Computed values

compound & symmetry & case & method & result \\
\hline
Ti4BN3 & R-3m & - & LDA & electronic density of states near the Fermi level (within about 0.2 eV) 0.360 states/eV per atom \\
Pt5Sn2 & P4/mmm & - & HSE06 & electronic density of states near the Fermi level (within about 0.2 eV) 0.155 states/eV per atom \\
Ru5Al2 & R-3m & - & PBEsol+SOC & electronic density of states near the Fermi level (within about 0.2 eV) 0.927 states/eV per atom; largest local spin magnetic moment μ_spin 1.043 μ_B; max. abs. orbital moment on a single atom 0.018 μ_B \\
HfTe & P-6m2 & - & HSE06 & electronic density of states near the Fermi level (within about 0.2 eV) 0.087 states/eV per atom \\
W2TiB2 & P4/mbm & - & r²SCAN & electronic density of states near the Fermi level (within about 0.2 eV) 0.206 states/eV per atom \\
Heusler TiPd2In & - & - & HSE06 & electronic density of states near the Fermi level (within about 0.2 eV) 0.656 states/eV per atom; average Fermi velocity 4.088 10⁵ m/s; G_VRH 36.63 GPa; Hill Young's modulus E_H 102.0 GPa; C11 175.6 GPa; C12 147.8 GPa \\
NbSi & Cmcm & - & GGA-PBEsol & electronic density of states near the Fermi level (within about 0.2 eV) 0.554 states/eV per atom; average Fermi velocity 5.084 10⁵ m/s; polarization-averaged intraband plasma energy 5.433 eV; direction-averaged ρλ 9.718 10⁻¹⁶ Ω m² \\
PtNi3 & R-3m & shear strain of +1.5% between the [1-100] and [0001] directions & GGA-PBEsol & electronic density of states near the Fermi level (within about 0.2 eV) 1.588 states/eV per atom; average Fermi velocity 2.692 10⁵ m/s; spin polarization near the Fermi level -76.69 %; largest local spin magnetic moment μ_spin 0.738 μ_B; strain energy per atom 0.821 meV/atom; shear stress σ_s 1.473 GPa \\